trivalent germanium center (three Ge-Ge back bonds) plus added chlorine near the (001) Ge/GeO$_2$ boundary, at a depth of 0.8 Å in the Ge from interface 1 | HISS (remark: one site in one model; shallow levels aren't counted; a lower structure may be missing) | charge state stable for all Fermi levels in the Ge band gap 0.00 e